Formula, System, Theory, Remark, Isotropic ⁶⁹Ga hyperfine coupling a [MHz], Axial ⁶⁹Ga hyperfine coupling b (A∥ = a + 2b) [MHz]
wurtzite gallium mononitride, "substitutional Cr impurity at the Ga site (CrGa), charge 0, spin 3/2, about C1 symmetry, nucleus: Ga with 4 N at 1.95 to 1.96 Å, 3.2 Å from the atom with the most spin, mean of 2 alike", DD-PBE0 on HSE06 geometries, the isotropic part lacks core polarization, 24.4, 1.34
monoclinic gallium sesquioxide, "substitutional As impurity at the O site (AsO), charge 0, spin 1/2, on the O site with 3 Ga at a mean 1.91 Å, about Cs symmetry, nucleus: Ga with 6 O at 1.94 to 2.09 Å, 4.46 Å from the atom with the most spin, mean of 2 alike", HSE, this charge is never the stable one; the isotropic part lacks core polarization, 24.7, 2.11